Calculated properties

compound  symmetry  functional  effective mass of electrons [m_e]
cubic Sr4SiIBr3  P-43m  rSCAN  0.18